DFT results

At the r²SCAN level, Gd2S3-type Y2O3 in Pnma (at 300 K) shows a lattice thermal conductivity along the a axis within a single 100 nm grain of 2.8 W/m·K, a lattice thermal conductivity along the b axis within a single 100 nm grain of 4.6 W/m·K and a phonon thermal conductivity in the c direction inside one 100 nm grain of 1.6 W/m·K.
At the r²SCAN level, carlfriesite (CaTe₃O₈) (at 600 K) shows a lattice thermal conductivity along the a axis within a single 100 nm grain of 2.0 W/m·K, a lattice thermal conductivity along the b axis within a single 100 nm grain of 1.3 W/m·K and a phonon thermal conductivity in the c direction inside one 100 nm grain of 2.4 W/m·K.
According to r²SCAN+U, Mg2NiWO6 in R3 (at 600 K) has a lattice thermal conductivity along the a axis within a single 100 nm grain of 2.7 W/m·K, a lattice thermal conductivity along the b axis within a single 100 nm grain of 2.7 W/m·K and a phonon thermal conductivity in the c direction inside one 100 nm grain of 2.5 W/m·K.
According to r²SCAN, Gd₄Zr₃O₁₂ in P1̄ (at 600 K) has a lattice thermal conductivity along the a axis within a single 100 nm grain of 2.4 W/m·K, a lattice thermal conductivity along the b axis within a single 100 nm grain of 2.8 W/m·K and a phonon thermal conductivity in the c direction inside one 100 nm grain of 2.3 W/m·K.